DFT results

When Mg2Pt intermetallic (No. 140) is calculated with DFT (r2SCAN), the mean phonon frequency (Mg) is 225 cm-1 and the mean phonon frequency (Pt) is 99 cm-1.
We ran r2SCAN+U on VP2O7 (No. 43) and found that its formation energy is -2.43 eV/atom.
We ran DFT (r2SCAN) on BaCaMg17 intermetallic (No. 160) and found that its plasma energy is 3.6 eV, its root mean square Fermi speed is 0.50 ×10⁶ m/s, its states of both spins at Fermi level is 0.52 per eV per atom, its electron phonon coupling lambda is 0.31, its transport electron phonon coupling is 0.30 and its phonon energy below which half of the transport coupling lies is 19 meV.
When Y3ScO6 (yttrium scandium oxide) (No. 36) (T/K = 300) is calculated with DFT (r2SCAN), the median free path (heat carriers) is 39 nm, the median speed (heat carriers) is 3.5 km/s and the median lifetime (heat carriers) is 8.5 ps.
When p-type carriers in pyrochlore Y2Pt2O7 is calculated with HSE06 + SOC (remark: The holes are so heavy that they may hop rather than move in bands, which the calculation assumes), the Seebeck coefficient at 300 K (doping 1e+18 per cm³) is 771 μV/K, the Seebeck coefficient at 300 K (doping 1e+19 per cm³) is 573 μV/K, the Seebeck coefficient at 300 K (doping 1e+20 per cm³) is 375 μV/K and the Seebeck coefficient at 300 K (doping 1e+21 per cm³) is 186 μV/K.
We ran DFT (r2SCAN) on marcasite-type iron diphosphide and found that its static dielectric constant is 30.4.
We ran HSE06 + SOC on conduction electrons in Be2Ge2As3P (No. 5) and found that its Seebeck coefficient at 300 K (doping 1e+18 per cm³) is -420 μV/K, its Seebeck coefficient at 300 K (doping 1e+19 per cm³) is -232 μV/K, its Seebeck coefficient at 300 K (doping 1e+20 per cm³) is -90 μV/K and its Seebeck coefficient at 300 K (doping 1e+21 per cm³) is -37 μV/K.
When holes in Cu2ZnGeTe3S (Cm) is calculated with HSE06 + SOC, the highest power factor over relaxation time (with a coefficient of at least 100 microvolt per K, 300 K) is 3.8 ×10¹⁰ W/(m K² s) and the highest power factor over relaxation time (with a coefficient of at least 100 microvolt per K, 600 K) is 28 ×10¹⁰ W/(m K² s).